First-principles data

Calculations on tetragonal CdHg4Te5(100) (space group I-4m2, #119) (6.9 Å slab) with r2SCAN meta-GGA yield a mean NN distance of 2.799 Å, a slab thickness between the outermost nuclei of 5.084 Å and a shortest interatomic distance of 2.787 Å.
Calculations on tetragonal Pd3Sc2Y(110) (space group P4/mmm, #123) (4.7 Å slab) with r2SCAN meta-GGA yield a mean NN distance of 2.668 Å, a slab thickness between the outermost nuclei of 2.607 Å and a shortest interatomic distance of 2.620 Å.
With r2SCAN meta-GGA, we obtain for the (001) surface of Fe3Ni4 (space group Immm) (8.7 Å film) a mean NN distance of 2.442 Å, a slab thickness between the outermost nuclei of 7.443 Å and a shortest interatomic distance of 2.423 Å.
With r2SCAN meta-GGA, we obtain for the (100) surface of TiMo6 (space group Fmmm) (6.3 Å film) a mean NN distance of 2.542 Å, a slab thickness between the outermost nuclei of 5.037 Å and a shortest interatomic distance of 2.459 Å.
With r2SCAN meta-GGA, we obtain for hexagonal CGaV2(11-20) (space group P6_3/mmc, #194) (5.8 Å slab) a mean NN distance of 2.105 Å, a slab thickness between the outermost nuclei of 4.495 Å and a shortest interatomic distance of 1.918 Å.
With DFT (PBEsol), we obtain for a (110) slab of IrYb (~12 Å thick, outermost Ir replaced by Co) (remark: doubtful) a mean NN distance of 2.631 Å, a thickness excluding van der Waals radii of 10.27 Å and a nearest-neighbour distance from a substitution site to the rest of the slab of 2.532 Å.
Calculations on monoclinic AlCs2GaH4 (space group Pm, #6) with r2SCAN meta-GGA (remark: doubtful) yield a mean NN distance of 1.991 Å and a mean interatomic distance between gallium and its 2 nearest neighbouring atoms of 1.649 Å.
Calculations on a (100) film of CaPdAuGa2 (about 8 Å thick (on the ordered crystal's own axes), with Ag for the outermost Au) with DFT (PBEsol) yield a mean NN distance of 2.643 Å, a thickness excluding van der Waals radii of 6.679 Å and a nearest-neighbour distance from a substitution site to the rest of the slab of 2.604 Å.